Simulation summary

1. orthorhombic Rh₅Si₃ in Pbam, (041) facet: r2SCAN work function 4.88 eV
2. orthorhombic Al₃Li₂KAsP₃ in Imm2: HSE06 calculated minimum direct energy gap 1.07 eV
3. delafossite CoCuO₂: r²SCAN+U with the gap of HSE06, with independent particles film k at 248 nm 1.70, film RI at 248 nm 2.88
4. trigonal Pb₂BaF₆ in P3̄m1: r²SCAN+rVV10 ΔHf -3.13 eV per atom